{"compound": "O diffusion within the Σ5 symmetric tilt grain boundary with (310) boundary plane and [001] tilt axis in fcc Au", "method": "r2SCAN", "remark": "this method missed its lab check", "relative stability of substitutional O (energy above the lowest-energy O state there) [eV]": 0.13, "relative energy of interstitial O, referenced to the most stable O state there [eV]": 0.00}
{"compound": "O diffusion along the coincidence interface of Ru(0001) with O-terminated α-quartz SiO2(0001)", "system": "lattices matched 13:4 by surface cells, in-plane rotation 13.9°, SiO2 lattice strained to fit by -0.9% and -0.9%", "method": "r2SCAN", "remark": "this method missed its lab check; an idealized interface", "relative stability of substitutional O (energy above the lowest-energy O state there) [eV]": 1.21}